{"compound": "Ag2CaBaTe2F2", "space_group": "P4mm", "system": "external pressure of 3 GPa", "method": "DFT (r2SCAN)", "change in volume [%]": -5.111}
{"compound": "lanthanum orthoantimonate", "space_group": "I41/a", "method": "DD-r²SCANH", "calculated band gap [eV]": 5.69}